First-principles data

| formula | space group | theory | remark | formation energy referenced to the Pbcm phases of PbO and SrO [meV atom⁻¹] |
|---|---|---|---|---|
| SrPbO2 | Pmc21 | rVV10 | doubtful: the cell and its end members may not have kept one structure | 4.072 |